Calculated properties

* NbWS3Se (P3m1), +1% isotropic strain within the (0001) plane: PBE+D3(BJ) atomic volume 18.9 Å^3/atom